Simulation summary

crystal	space group	theory	B0 [GPa]
AgPd6Fe2	C2/m	r2SCAN meta-GGA	166